Computed values

15R-carborundum, biaxial ε∥ = +0.5%, (0001) plane
functional: BLYP+D3(BJ)
mean electron mass: 0.37 m_e
experimental value: unstrained SiC (15R, R3m): electron mass 1 m_e

Ga2Al3Sb5 [I-4m2], at 6 GPa
functional: TPSS
mean electron mass: 0.27 m_e

Mg₃Cd₃Zn₂O₈ [Pmm2], biaxial ε∥ = -1.5%, (001) plane
functional: GGA-PBE
mean electron mass: 0.19 m_e

spinel zinc thiochromite
functional: r²SCAN
mean electron mass: 0.31 m_e

ScGaAl₂N₄ [Pm], biaxial ε∥ = +1.6%, (001) plane
functional: LDA
mean electron mass: 0.33 m_e

In₄GaAl₂P₇ [R3m], +3% [112̄0] uniaxial strain, lateral dimensions fixed
functional: GGA-PBE
mean electron mass: 0.08 m_e

Hf2SnSiO8 [I-4m2], +2% biaxial strain in the (100) plane
functional: LDA
mean electron mass: 0.56 m_e

Ga₄SeS₃ [P3̄m1], 17% unlike-species pairs, P3̄m1 ordering
functional: GLLB-SC
remark: doubtful
mean electron mass: 0.23 m_e

K₂TaSbO₆ [P4/mmm], at 4 gigapascals
functional: GGA-PBEsol
mean electron mass: 0.25 m_e

C₅Si [P3m1], biaxial ε∥ = -0.75%, (0001) plane
functional: r²SCAN
mean electron mass: 0.42 m_e

Y₂InGaO₆ [P3̄m1]
functional: GGA-PBEsol
mean electron mass: 0.23 m_e

HS [P4₁2₁2]
functional: r2SCAN+D3(BJ)
mean electron mass: 1.31 m_e